DFT results

| Formula | Space group | Case | Functional | Result | observed |
|---|---|---|---|---|---|
| cubic BaF2 | Fm-3m, #225 | - | PBEsol | bulk modulus 63 GPa | bulk modulus 57.6 GPa |
| AlCHfW | P-6m2, #187 | - | PET-OMAD-S (machine-learned potential) | shear modulus (Hill average) 106.4 GPa; Young's modulus (Hill average) 264.1 GPa; elastic constant C11 298.1 GPa; elastic constant C12 91.32 GPa; elastic constant C13 117.6 GPa; elastic constant C33 280.6 GPa | - |
| hcp Y | P63/mmc | +1.5% biaxial strain in the (0001) plane, other dimensions held | PBE | density of states within about 0.2 eV of the Fermi level 1.926 states/eV per atom; mean Fermi velocity 2.668 10⁵ m/s | - |
| Ag5Sr | P6/mmm, #191 | - | PBEsol | resistivity times mean free path, ρλ (along c) 8.048 10⁻¹⁶ Ω m² | - |